RPBE predicts that the NiPt2Zn(021) surface (Cmmm, #65) (slab: large) has a RPBE ΔE_ads(*C) of 2.07 eV, an E_ads of CO (RPBE) of -1.48 eV and a RPBE adsorption energy difference ΔE_C − ΔE_CO of 3.56 eV.
RPBE predicts that Hf8C5 (R-3m) (remark: +0.35 eV on another face) has a RPBE ΔE_ads(*C) of -0.40 eV.
RPBE predicts that the Cu2GeMgTe4(001) surface (I-42m, #121) (remark: relaxed again to a volume 8% larger than its try's) has a RPBE ΔE_ads(*C) of 4.68 eV.
RPBE predicts that the In7Pu(111) surface (Fm-3m, #225) has a RPBE ΔE_ads(*C) of 3.74 eV.
RPBE predicts that the ordered CdTe0.5Se0.5(112) surface (P-4m2, #115) (remark: relaxed again to a volume 9% larger than its try's) has a RPBE ΔE_ads(*C) of 5.46 eV.
RPBE predicts that the CMn3Sn(100) surface (Pm-3m, #221) (remark: relaxed again into space group R-3m, with a volume 8% smaller than its try's) has a RPBE ΔE_ads(*C) of 1.67 eV.
RPBE gives Al3Hf2Ni (R-3m, #166) (remark: +1.57 eV on another face) a RPBE ΔE_ads(*C) of 1.29 eV.
RPBE gives the Cu4Ge2Sn2Tb3(121) surface (Immm, #71) a RPBE ΔE_ads(*C) of 2.60 eV.
RPBE predicts that the Co2Fe5(11-20) surface (R-3m, #166) has a RPBE ΔE_ads(*C) of 1.52 eV.
RPBE gives the (210) surface of TiNbAs (Pnma) a RPBE ΔE_ads(*C) of 1.69 eV.
RPBE gives the (100) surface of Mn3Co4Ga (I4/mmm) (slab: large) a RPBE ΔE_ads(*C) of 0.98 eV, an E_ads of CO (RPBE) of -1.75 eV and a RPBE adsorption energy difference ΔE_C − ΔE_CO of 2.73 eV.
RPBE predicts that the B2 GdRh(110) surface has a RPBE ΔE_ads(*C) of 1.94 eV.
RPBE predicts that the Co3Pd4(112) surface (C2/m, #12) has a RPBE ΔE_ads(*C) of 2.18 eV.
RPBE predicts that the Ni3Sb4Th3(110) surface (I-43d, #220) (remark: relaxed again to a volume 9% larger than its try's) has a RPBE ΔE_ads(*C) of 2.35 eV.
RPBE predicts that the (0001) surface of PrAuAl2 (R-3m) has a RPBE ΔE_ads(*C) of 2.17 eV.
RPBE gives the Ba2Nb5O9(001) surface (P4/mmm, #123) a RPBE ΔE_ads(*C) of 5.18 eV.
RPBE predicts that the MoSi2-type PdZr2(001) surface (I4/mmm, #139) has a RPBE ΔE_ads(*C) of 0.877 eV, an E_ads of CH3 (RPBE) of 0.45 eV and a RPBE adsorption energy difference ΔE_C − ΔE_CH3 of 0.43 eV.
RPBE gives the FeNi4S4(112) surface (I-42m, #121) a RPBE ΔE_ads(*C) of 3.09 eV.
RPBE gives the (123) surface of VIr2Al8 (Immm) a RPBE ΔE_ads(*C) of 1.833 eV, an E_ads of CH3 (RPBE) of 0.51 eV and a RPBE adsorption energy difference ΔE_C − ΔE_CH3 of 1.32 eV.
RPBE predicts that the (20-1) surface of Er3CuGa3 (C2/m) has a RPBE ΔE_ads(*C) of 1.98 eV.
RPBE predicts that the CaN3Ti2(010) surface (Immm, #71) has a RPBE ΔE_ads(*C) of 2.60 eV.
RPBE predicts that the AgAl2Yb(0001) surface (R-3m, #166) has a RPBE ΔE_ads(*C) of 2.62 eV.
RPBE gives the ordered InSe0.75S0.25(11-20) surface (P6_3mc, #186) a RPBE ΔE_ads(*C) of 4.41 eV.
RPBE predicts that the (110) surface of Co4Ga3Ge (Im-3m) (slab: large) has a RPBE ΔE_ads(*C) of 2.424 eV, an E_ads of CH3 (RPBE) of 1.10 eV and a RPBE adsorption energy difference ΔE_C − ΔE_CH3 of 1.33 eV.
RPBE gives the AuMgZn2(112) surface (I4/mmm, #139) (remark: relaxed again to a volume 8% larger than its try's) a RPBE ΔE_ads(*C) of 4.08 eV.
RPBE predicts that the (10-10) surface of Mo2Ga2C (P63/mmc) (slab: large) has a RPBE ΔE_ads(*C) of 2.67 eV, a RPBE ΔE_ads(*O) of -0.64 eV and a RPBE adsorption energy difference E_ads(C) − E_ads(O) of 3.30 eV.
RPBE predicts that the Ge5Y2(112) surface (Pmmn, #59) has a RPBE ΔE_ads(*C) of 3.20 eV.
RPBE predicts that the zinc-blende InSb(110) surface has a RPBE ΔE_ads(*C) of 4.86 eV.
RPBE predicts that the Fe2Ga3Mn(131) surface (Cmmm, #65) has a RPBE ΔE_ads(*C) of 2.83 eV.
RPBE predicts that the zinc-blende SZn(110) surface has a RPBE ΔE_ads(*C) of 5.08 eV.
RPBE gives ZrW2 (Fd-3m) (remark: −0.06 eV and +0.81 eV on other faces) a RPBE ΔE_ads(*C) of 0.19 eV.
RPBE gives the BaGe2Li3(100) surface (C2/m, #12) (remark: relaxed again to an a axis 7% longer than its try's) a RPBE ΔE_ads(*C) of 3.72 eV.